Mg4SnPbO8 [F-43m], neutral O vacancy (next to 3 Mg and 1 Pb), 28-atom cell; HSE06@PBE; computed widest gap near the Fermi level 1.824 eV; computed gap between filled and empty levels 1.824 eV
orthorhombic TaWCN [Pmm2, orthorhombic]; LAK (remark: doubtful: it includes the strain energy of another functional's geometry); formation energy -0.57 eV/atom
hexagonal Fe3Pt3SbAs2 [P-62m, hexagonal]; PBE; formation energy 0.06 eV/atom
AlCu, film, in (100) orientation,, ~9 Å thick, outermost Al replaced by Pt; LDA (remark: doubtful); density of states within about 0.2 eV of the Fermi level 0.314 states/eV per atom
fcc nickel, (001)-oriented surface, 10.5 Å slab; PBE; magnetic moment 0.68 μB/atom
orthorhombic Sn3ZnO4 [Pmm2, orthorhombic]; PBE0@PBE; computed smallest direct gap 3.032 eV
tetragonal BaSrTi2O6 (BST50) [P4mm, tetragonal], vanadium incorporated on the Ti sublattice (6-fold site), substituted fraction x = 1/6; PBE; computed widest gap near the Fermi level 1.028 eV; computed gap between filled and empty levels 0.000 eV [measured: Ba0.5Sr0.5TiO3 (alloy, Pm-3m): optical gap 3.05 eV (film, spin-coated at 5500 rpm on Si(100), annealed 850 C, reflectance Tauc plot)]
trigonal Cd5HgTe6 [P3m1, trigonal], neutral antisite Te on the Cd sublattice (site 2 of 5), 36-atom simulation cell, with respect to the elemental phases; PET-MAD-S 1.6+D3(BJ) (machine-learned potential); formation energy 2.50 eV